Simulation summary

r2SCAN predicts that Cs1 F6 La1 Rb2 [C2/m] has an average QTAIM atomic volume of Cs of 37.5 Å^3, an average QTAIM atomic volume of Rb of 28.8 Å^3, an average QTAIM atomic volume of La of 19.4 Å^3 and an average QTAIM atomic volume of F of 19.8 Å^3.

r2SCAN+rVV10 gives CsSrYBr6 [P-31c] a magnitude of C_Q(Sr) of 7.42 MHz, a highest-frequency Sr NQR line of 1.24 MHz, an EFG V_zz (Y) of -1.15 ×10²¹ V/m², an Y quadrupolar asymmetry parameter η_Q of 0.00, an EFG V_zz (Br) of 7.42 ×10²¹ V/m² and a Br quadrupolar asymmetry parameter η_Q of 0.63.

r2SCAN gives Ca2Mg2In2N [I41/amd] an average QTAIM atomic volume of Ca of 14.0 Å^3, an average QTAIM atomic volume of Mg of 8.1 Å^3, an average QTAIM atomic volume of In of 42.4 Å^3 and an average QTAIM atomic volume of N of 21.1 Å^3.

r2SCAN shifted to the HSE06 gap predicts that Sn3BrF5 [P21/c] has a long-wavelength refractive index of 1.98, a high-frequency dielectric constant of 3.93, an index of refraction at 589 nm of 2.06, an optical birefringence (λ → ∞) of 0.038, a Δn(589 nm) of 0.047 and an Abbe number of 17.

r2SCAN predicts that Am1 O10 Pa4 [R-3m] has a magnetization of 0.30 T and a spin polarization of the density of states at the Fermi level of 34 %.

r2SCAN predicts that HfZr2InC [P4/mmm] has a Hf 5d PDOS per atom integrated over occupied states of 2.9, a normalized first moment of the occupied Hf 5d projected density of states about E_F of -2.63 eV, a Zr 4d PDOS per atom integrated over occupied states of 3.0, a normalized first moment of the occupied Zr 4d projected density of states about E_F of -2.49 eV, an In 5s PDOS per atom integrated over occupied states of 1.1 and a normalized first moment of the occupied In 5s projected density of states about E_F of -6.65 eV.

r2SCAN gives Fe3 O1 Pt1 [Pm-3m] a shortest Fe–O distance of 1.97 Å and a shortest Fe–Pt distance of 2.78 Å.

r2SCAN predicts that Ge2 Ir1 La1 [Cmcm] has a L* of 73, an a* of 3, a colour coordinate b* of 4 and a CIELAB chroma of 5.